First-principles data

* (101)-oriented α-cristobalite SiO2 with a single-silanol surface concentration of 4.9 × 10¹⁴ cm⁻², C atom (bonded to 2 H, O and C; one of 5 alike) of intact adsorbed Ta(OEt)5, coverage 0.61 per nm²: r2SCAN ΔSCF on r2SCAN+rVV10 geometries (remark: not checked against measurements) core-level C 1s binding-energy shift (relative to C bonded to 2 H, O and C in gaseous Ta(OEt)5) -0.28 eV